| Crystal | Space group | System | Method | Remark | Substitutional energy [eV] |
|---|---|---|---|---|---|
| tetragonal silver indium sulfide | - | Ir substitutional on In (Ir_In), substituted fraction x = 1/8 | SevenNet-l3i5 (machine-learned potential) | - | 2.7 |
| ilmenite-type zinc metagermanate | - | Ni substitutional on Ge (Ni_Ge), substituted fraction x = 1/8 | DFT (LDA) | doubtful: it includes the strain energy of another functional's geometry | 3.1 |
| V2Ti2ZrN5 | #166 | F substitutional on N (F_N) (next to 6 V), substituted fraction x = 1/20 | DFT (r2SCAN) | doubtful: the cells may be in different spin or electronic states, so their differences needn't come from the stated change | -2.7 |
| SnGe4 | C2/m | Al substituting for Sn, 1 in 6 | PET-OMAD-S (machine-learned potential) | - | -0.1 |
| SrN | C2/m | P substituting for N (6-fold site), 1 in 16 | BEEF-vdW | doubtful: it includes the strain energy of another functional's geometry | -0.4 |
| Au4Ca3 | #148 | Zn substitutional on Au (Zn_Au) (site 1 of 3), substituted fraction x = 1/16 | DFT (r2SCAN) | - | 1.1 |
| AlNb2C MAX phase | #194 | Ru substitutional on Al (Ru_Al), substituted fraction x = 1/8 | hybrid DFT (HSE06) | doubtful: it includes the strain energy of another functional's geometry | 1.6 |
| Hg4SSe3 | P3m1 | Sb substituting for S, 1 in 4 | PET-MAD-S 1.6 (machine-learned potential) | - | 1.1 |
| NiAgTe2 | #166 | Mg substitutional on Ag (Mg_Ag), substituted fraction x = 1/7 | DFT-PBEsol | - | -1.0 |
| PbCaSr2Se4 | #10 | Al substitutional on Pb (Al_Pb), substituted fraction x = 1/4 | TM | doubtful: it includes the strain energy of another functional's geometry | 1.4 |
| MgZrRuRh | P4mm | Sn substituting for Mg, 1 in 8 | hybrid DFT (HSE06) | - | -1.1 |
| Zn3Ba4Ge | #25 | Sn substitutional on Ge (Sn_Ge), substituted fraction x = 1/4 | PET-MAD-S 1.6 (machine-learned potential) | - | -0.2 |
| ordered In0.8Al0.2As | #82 | Ga substitutional on In (Ga_In), substituted fraction x = 1/16 | DFT (r2SCAN) | - | 0.0 |
| Al6Ni3Co2Ru | #25 | Mn substitutional on Ni (Mn_Ni) (next to 8 Al, 5 Ni and 1 Ru), substituted fraction x = 1/6 | hybrid DFT (HSE06) | doubtful: it includes the strain energy of another functional's geometry | 1.3 |
| PtSe2 | R-3m | W substituting for Pt, 1 in 8 | hybrid DFT (HSE06) | doubtful: it includes the strain energy of another functional's geometry | 1.9 |
| ZnRuTi2 | #123 | Ga substitutional on Zn (Ga_Zn), substituted fraction x = 1/8 | PET-OMat-S (machine-learned potential) | - | -0.4 |
| wurtzite zinc selenide | #186 | W substitutional on Zn (W_Zn), substituted fraction x = 1/18 | DFT (r2SCAN) | - | 5.0 |
| V2MgP2O10 | #12 | Cr substitutional on vanadium (Cr_V), substituted fraction x = 1/6 | r2SCAN+rVV10 | doubtful: it includes the strain energy of another functional's geometry | 2.1 |
| Mo3Nb2HfN6 | #149 | Ta substitutional on Nb (Ta_Nb) (site 2 of 2), substituted fraction x = 1/6 | SevenNet-l3i5 (machine-learned potential) | - | -0.1 |
| AlGaNP | #8 | S substitutional on P (S_P) (site 2 of 3), substituted fraction x = 1/9 | SOGGA11 | doubtful: it includes the strain energy of another functional's geometry | -0.1 |
| CdCu2SiS4 | #31 | Ti substitutional on Cd (Ti_Cd), substituted fraction x = 1/4 | MACE-MPA-0 (machine-learned potential) | - | -0.7 |
| Li2CuRhO4 | P2/m | Au substituting for Cu, 1 in 4 | DFT (LDA) | doubtful: it includes the strain energy of another functional's geometry | 1.8 |
| hafnium digermanide | #15 | Si substitutional on Ge (Si_Ge) (8-fold site), substituted fraction x = 1/20 | DFT-PBEsol | - | -0.1 |
| ZrHf2Mg | #99 | Ca substitutional on Mg (Ca_Mg), substituted fraction x = 1/9 | r2SCAN+SOC | doubtful: it includes the strain energy of another functional's geometry | 0.9 |
| V3Ag2S6Te | #189 | Zn substitutional on Ag (Zn_Ag), substituted fraction x = 1/6 | DFT-PBEsol | - | -0.3 |
| BiRh4Mg5 | #123 | Pt substitutional on Rh (Pt_Rh) (14-fold site), substituted fraction x = 1/16 | DFT (r2SCAN) | - | -1.0 |
| Ti3CoCu2S8 | #166 | Br substitutional on S (Br_S) (next to 1 Cu and 3 Ti), substituted fraction x = 1/16 | optPBE-vdW | doubtful: it includes the strain energy of another functional's geometry | 0.3 |
| Sn4La10O3 | #139 | Al substitutional on Sn (Al_Sn) (9-fold site), substituted fraction x = 1/8 | r2SCAN+SOC | doubtful: it includes the strain energy of another functional's geometry | 1.4 |
| 2H-niobium disulfide | #194 | Ir substitutional on Nb (Ir_Nb), substituted fraction x = 1/8 | HSE06+D3(BJ) | - | 1.3 |
| Pd8NbTi2 | #2 | Cu substitutional on Pd (Cu_Pd) (site 1 of 4), substituted fraction x = 1/24 | BEEF-vdW | doubtful: it includes the strain energy of another functional's geometry | 0.6 |
| Al3Ga4AsSb6 | #8 | Si substitutional on Ga (Si_Ga) (site 3 of 4), substituted fraction x = 1/12 | PET-OMAD-S (machine-learned potential) | - | 0.7 |
| Ba2LaTaO6 | R-3 | Sr substituting for La, 1 in 4 | optB88-vdW | doubtful: it includes the strain energy of another functional's geometry | 3.2 |